First-principles data

| Crystal | Case | Theory | Remark | Ground-state IAO charge of P [e] |
|---|---|---|---|---|
| HfO$_2$/SiO$_2$ on Si$_{0.75}$Ge$_{0.25}$(001) pseudomorphically strained to Si | added P atom (bonded to 1 O at 1.63 Å and 2 Ge at 2.36 Å; 0.3 Å into the Si0.75Ge0.25 from the Si0.75Ge0.25/SiO2 interface at the channel's lower face) at a Si dangling bond (backed by two Ge and one O) with P in place of the Si (charge 0; 0.3 Å into the Si0.75Ge0.25 from the Si0.75Ge0.25/SiO2 interface at the channel's lower face) in a stack | HSE06 | one small model of the interface; the alloy is an ordered stand-in | 0.41 |